Calculated properties

AlCl4(ads) → AlCl3(ads) + Cl(ads) on Al-terminated θ-phase CuAl2(001) was studied in rev-vdW-DF2 (remark: this method puts whole depositions too far uphill), where its ΔrE for separately adsorbed species equals -0.04 eV.
Within RPBE//rev-vdW-DF2, the reaction Ir(C2H4)2(acac)* → Ir(CH3C(O)CC(CH3)O)(C2H4)2* + H* on Ir(111) (acac: acetylacetonate) (remark: this method puts whole depositions too far uphill) is found to have a ΔrE for separately adsorbed species of -0.49 eV.
the reaction Al(CH3CH(CH2)CH3)(acac)* → Al(acac)* + CH3CH(CH2)CH3* on Al-terminated RuAl(100) (acac: acetylacetonate) was studied in rev-vdW-DF2 (remark: this method puts whole depositions too far uphill), where its ΔrE for separately adsorbed species equals 0.76 eV.
the formation of SiH2N(CH3)2* and an adsorbed hydrogen atom from SiH3N(CH3)2* on silicon-terminated C49-type TiSi2(021) (Miller indices for a < c < b) was studied in rev-vdW-DF2 (remark: not checked against measurements; the surface itself rearranges), where its ΔrE for separately adsorbed species equals -0.39 eV.
SiIOH* dissociation to SiOH* + I* over the Ru/Si-terminated CsCl-type RuSi(110) slab was studied in r2SCAN+rVV10//rev-vdW-DF2 (remark: not checked against measurements), where its ΔrE for separately adsorbed species equals -0.47 eV.
the reaction MoO(C2H4)F3* → MoOF3* + C2H4* on Mo(110) was studied in rev-vdW-DF2 (remark: this method puts whole depositions too far uphill), where its ΔrE for separately adsorbed species equals -0.49 eV.
Within r2SCAN+rVV10//rev-vdW-DF2, the ligand dissociation step AlH(acac)(ad) → AlH(ad) + acac(ad) on the Al/Ni-terminated (110) face of NiAl (acac: acetylacetonate) (remark: this method puts whole depositions too far uphill) is found to have a ΔrE for separately adsorbed species of 1.31 eV.
Within rev-vdW-DF2, the elementary step CO* → C* + O* on CoSi2(110) (Co/Si-terminated) (remark: not checked against measurements) is found to have a ΔrE for separately adsorbed species of -0.12 eV.
CH3CH(C)NCHCNCCH* dissociation into CH3CH(C)NCHCNC* and CH* on Ni(111) was studied in optB88-vdW//rev-vdW-DF2 (remark: not checked against measurements), where its ΔrE for separately adsorbed species equals -0.17 eV.
Within HSE06-D3(BJ)//r2SCAN+rVV10, the reaction OH* + aniline → NHPh* + H2O on hydroxylated (0001) face of hexagonal wurtzite ZnO with OH in bridging positions at 5.6 groups per nm² (in-plane cell area 1.08 nm²) (remark: not checked against measurements; the polar slab has an unscreened field) is found to have a reaction energy from the separated reactants to the adsorbed products of -1.37 eV, a reaction energy between isolated reactants and isolated products of -0.42 eV and a desorption energy of the gaseous by-product of 0.95 eV.
Within r2SCAN+rVV10, the reaction Ru(dmbd)(CO)3 → Ru(dmbd)(CO)2* + CO (Ru(dmbd)(CO)3 = tricarbonyl(2,3-dimethylbutadiene)ruthenium) on a-Ta2O5 with a surface OH coverage of 4.7 per nm² (in-plane cell area 1.27 nm²) (remark: not checked against measurements; one patch of a glass that a learned potential made; other bonds change too; the slab has a lower form) is found to have a reaction energy from the separated reactants to the adsorbed products of 0.03 eV, a reaction energy between isolated reactants and isolated products of 0.29 eV and a desorption energy of the gaseous by-product of 0.26 eV.
Within r2SCAN+rVV10//rev-vdW-DF2, formation of adsorbed HF from IrF* and H*, leaving Ir*, on Al/Ir-terminated IrAl(110) (remark: this method puts whole depositions too far uphill) is found to have a ΔrE for separately adsorbed species of 1.37 eV.
The reaction Si-H* + Si2Cl6 → Si-Si(SiCl3)Cl2* + HCl on H-capped silicon (100)-(2×1) surface, one H on each atom of the dimers (in-plane cell area 1.18 nm²) was studied in r2SCAN+rVV10 (remark: not checked against measurements), where its reaction energy from the separated reactants to the adsorbed products equals 0.39 eV, its reaction energy between isolated reactants and isolated products equals 0.39 eV and its desorption energy of the gaseous by-product equals 0.00 eV.
Within optB88-vdW//rev-vdW-DF2, the step Ni(CH3N(CH2)CH2CH2N(CH3)CH3)Cl2* → NiCl2* + CH3N(CH2)CH2CH2N(CH3)CH3* on the Ni/Si-terminated NiSi(111) surface (remark: this method puts whole depositions too far uphill) is found to have a ΔrE for separately adsorbed species of -0.12 eV.
Within ωB97M-V//r2SCAN+rVV10, the reaction Mo(PhEt)2 → Mo(PhEt)* + PhEt (Mo(PhEt)2 = bis(ethylbenzene)molybdenum) at a full inhibitor layer of butanal (bound by butanal → C4H8O*; 0.9 per nm²) on amorphous Si3N4 with surface densities of 4.3 NH2 and 4.3 NH per nm² (in-plane cell area 1.16 nm²) (remark: not checked against measurements; its edge-sharing tetrahedra may be unusually reactive; one patch of a glass that a learned potential made; the separated products may be too high; the slab has a lower form) is found to have a reaction energy between isolated reactants and isolated products of 1.39 eV.
The reaction [C2H3O2]* + AlMe3 → Me* + [C2H3O2]AlMe2 (AlMe3 = trimethylaluminium) at a full inhibitor layer of acetic acid (bound by AcOH + OH* → C2H3O2* + H2O; 3.4 per nm²), less one molecule per cell, on amorphous SiO2 with 4.1 OH per nm² (1.45 nm² cell) was studied in optB88-vdW//r2SCAN+rVV10 (remark: not checked against measurements; one patch of a glass that a learned potential made; the slab has a lower form), where its reaction energy from the separated reactants to the adsorbed products equals -1.72 eV and its reaction energy between isolated reactants and isolated products equals -1.02 eV.
the Ta(CH3O)* + H* → Ta* + CH3OH* step on the Si-terminated (10-12) facet of TaSi2 was studied in RPBE//rev-vdW-DF2 (remark: this method puts whole depositions too far uphill), where its ΔrE for separately adsorbed species equals 2.30 eV.
The reaction O-H* + HfCl4 → O-HfCl3* + HCl at a full inhibitor layer of butanethiol (bound by BuSH + OH* → C4H9S* + H2O; 5.2 per nm²) on a-InGaZnO4 with a surface OH coverage of 6.9 per nm² (in-plane cell area 1.16 nm²) was studied in HSE06-D3(BJ)//r2SCAN+rVV10 (remark: not checked against measurements; one patch of a glass that a learned potential made; the slab has a lower form), where its reaction energy between isolated reactants and isolated products equals -0.78 eV.
Within RPBE//rev-vdW-DF2, the reaction cyclo[C(CH3)(NCH3)N(CH3)Si]* → SiN(C(CH3)(NCH3))(CH3)* on Ru(10-11) (remark: not checked against measurements; a pose with a barely broken bond is lower) is found to have a ΔrE for separately adsorbed species of -0.19 eV.
Within rev-vdW-DF2, *BH2Cl → *BH2 + *Cl over Cu(111) (remark: not checked against measurements) is found to have a ΔrE for separately adsorbed species of 0.09 eV.
Within optB88-vdW//r2SCAN+rVV10, the reaction Mo(MeCp)(CO)2(NO) → Mo(MeCp)(CO)(NO)* + CO (Mo(MeCp)(CO)2(NO) = dicarbonyl(methylcyclopentadienyl)(nitrosyl)molybdenum) on AlN(0001), with NH2 on three in four of the top Al atoms and NH3 on the rest (1.00 nm² cell) (remark: not checked against measurements; the polar slab has an unscreened field) is found to have a reaction energy from the separated reactants to the adsorbed products of 0.34 eV, a reaction energy between isolated reactants and isolated products of 0.60 eV and a desorption energy of the gaseous by-product of 0.26 eV.
Within RPBE//r2SCAN+rVV10, the etch step Cl2(g) → 2 Cl (each on 3 Ta) (Cl2 breaking its Cl-Cl bond) on bare θ-TaN(0001), ending in Ta (0.89 nm² cell) (remark: not checked against measurements; its electronic state is in doubt; the surface is metastable, as it has a lower form) is found to have a reaction energy ΔEr from the isolated reactants to the product of -5.92 eV.
The reaction Sb (second layer) + Si (top layer) → Sb (top layer) + Si (second layer) (direct exchange between the top two layers; the two bonded atoms swap places directly, with no adatom or vacancy to help) on clean Si(001)-2×1 (2.36 nm² cell) was studied in rev-vdW-DF2//r2SCAN+rVV10 (remark: not checked against measurements; a bare dimer is flat rather than buckled in some state), where its reaction energy ΔE equals -1.08 eV.
TiHNCl* → TiNCl* + H* on N/Ti-terminated TiN(100) was studied in RPBE//rev-vdW-DF2 (remark: this method puts whole depositions too far uphill), where its ΔrE for separately adsorbed species equals 1.13 eV.
Within rev-vdW-DF2, CHNH2(ads) → CHNH(ads) + H(ads) on Si-terminated NiSi2(111) (remark: not checked against measurements) is found to have a ΔrE for separately adsorbed species of -0.06 eV.
Within RPBE//rev-vdW-DF2, the reaction Pt(CH3)3(Cp)* → Pt(cyclo[CCHCHCHCH])(CH3)3* + H* on Si-terminated PtSi(011) (axes b < a < c) (remark: this method puts whole depositions too far uphill) is found to have a ΔrE for separately adsorbed species of -0.95 eV.
The reaction O-H* + HfCpCl3 → O-HfCl3* + CpH (HfCpCl3 = trichloro(cyclopentadienyl)hafnium) on hydroxylated (-111) surface of monoclinic ZrO2, with 4.5 bridging OH groups per nm² (in-plane cell area 1.33 nm²) was studied in HSE06-D3(BJ)//r2SCAN+rVV10 (remark: not checked against measurements), where its reaction energy from the separated reactants to the adsorbed products equals -2.59 eV, its reaction energy between isolated reactants and isolated products equals -2.12 eV and its desorption energy of the gaseous by-product equals 0.47 eV.
Within optB88-vdW//rev-vdW-DF2, the elementary step CCHNC* → CHC* + CN* on CoSi(100) with mixed Co/Si termination (remark: not checked against measurements) is found to have a ΔrE for separately adsorbed species of 0.30 eV.
the H2O* + Cl* → HCl* + OH* step on the (111) surface of Rh was studied in optB88-vdW//rev-vdW-DF2 (remark: not checked against measurements), where its ΔrE for separately adsorbed species equals 1.44 eV.
the reaction Al(CH3)2Cl2(a) → Al(CH3)2Cl(a) + Cl(a) on Al-terminated γ-TiAl(110) was studied in optB88-vdW//rev-vdW-DF2 (remark: this method puts whole depositions too far uphill), where its ΔrE for separately adsorbed species equals 0.11 eV.
The reaction Si-C + H2O → Si-OH + H-C of one molecule with one Si-C bond in non-crystalline SiOCN with 11 atom % H (represented by Si40O40N18C10H14) (at one 1.88 Å bond picked as typical, with the attacked Si bonded to 2 O, 1 N and 1 C, and the leaving C to 4 Si at angles of 105°, 111° and 122° to the bond) was studied in PBE0-D3(BJ) on r2SCAN+rVV10 geometries (remark: the same calculation in r2SCAN+rVV10 missed its lab check on reaction energies; the glass is a bond-switching model; other bonds change too), where its E(product) − E(empty glass) − E(free molecule) equals -0.24 eV.
The reaction Hf-O + H2 → Hf-H + H-O of one molecule with one Hf-O bond in HfSiO4 in the amorphous state (one typical site: 2.24 Å bond, attacked Hf with 6 O neighbors, leaving O with 1 Si and 2 Hf neighbors, angles to the bond 104° and 127°) was studied in PBE0-D3(BJ) on r2SCAN+rVV10 geometries (remark: the same calculation in r2SCAN+rVV10 missed its lab check on reaction energies; a learned potential made the glass; other bonds change too; the search is unsure in glasses with a metal; the attacked bond doesn't fully break), where its E(product) − E(empty glass) − E(free molecule) equals 1.30 eV.